According to PBE+D3(BJ), HfZrPt2Se8 (space group C2/m) has a crystallographic density D_x of 8.018 g/cm^3, a mean NN distance of 2.578 angstrom, a unit cell dimension a of 11.78 angstrom, a unit-cell parameter b of 7.496 angstrom, a unit cell dimension c of 8.254 angstrom and a β (conventional cell) of 132.8 °. At the r2SCAN meta-GGA level, β-quartz GeO2 (space group #180) shows a crystallographic density D_x of 3.527 g/cm^3, a mean NN distance of 1.731 angstrom, a unit cell dimension a of 5.373 angstrom, a unit cell dimension c of 5.910 angstrom and an average distance between Ge and its 4 nearest neighbours of 1.731 angstrom. When GeO2 (phase not stated) is measured, the density is 4.3 g/cm³.